Formula; Case; Functional; Remark; Result
Br-covered Si(111) with one adatom bound to each topmost Si; etch step (*Si)3SiBr + HCl(g) → (*Si)2SiBrCl + *SiH (HCl breaking the Si-Si back bond), simulation box with 1.15 nm² in-plane area; transition-state theory on rev-vdW-DF2//r2SCAN+rVV10; r2SCAN+rVV10 missed its lab check on barriers; "log10 of the rate of passage through the TS in s⁻¹ per free site from the gas-phase reactant at 1 Torr and 25 °C -52.4; log10 of the rate of passage through the TS in s⁻¹ per free site from the gas-phase reactant at 1 Torr and 250 °C -29.0; log10 of the rate of passage through the TS in s⁻¹ per free site from the gas-phase reactant at 1 Torr and 600 °C -16.5; log₁₀[k(25 °C)/s⁻¹] for reaction from the adsorbed complex -46.4; log₁₀[k(250 °C)/s⁻¹] for reaction from the adsorbed complex -22.1"
hydroxylated α-cristobalite SiO2(101) (4.9 OH/nm², single silanols); "etch step (*O)2SiCl2 + Cl2(g) → (*O)SiCl3 + *OCl (Cl2 breaking the Si-O back bond; once the site has reacted with 1 HCl), simulation box with 1.63 nm² in-plane area"; transition-state theory on rev-vdW-DF2//r2SCAN+rVV10; "r2SCAN+rVV10 missed its lab check on barriers; a lower path may exist"; "log10 of the rate of passage through the TS in s⁻¹ per free site from the gas-phase reactant at 1 Torr and 25 °C -37.3; log10 of the rate of passage through the TS in s⁻¹ per free site from the gas-phase reactant at 1 Torr and 250 °C -20.5; log10 of the rate of passage through the TS in s⁻¹ per free site from the gas-phase reactant at 1 Torr and 600 °C -11.5; log₁₀[k(25 °C)/s⁻¹] for reaction from the adsorbed complex -32.7; log₁₀[k(250 °C)/s⁻¹] for reaction from the adsorbed complex -13.7; log₁₀[k(600 °C)/s⁻¹] for reaction from the adsorbed complex -3.7"